First-principles data

With HSE06, we obtain for the O-site F dopant in low-density a-InGaZnO$_{4}$ (5.24 g/cc) (at an O site originally bonded to Ga at 1.82 Å, Zn at 1.90 Å, In at 2.11 Å) (remark: a learned potential made the glass; not checked against measurements; one site in one model; in a larger cell the conduction band may take its electrons) a transition level ε(+/−) measured down from the CBM of -0.24 eV.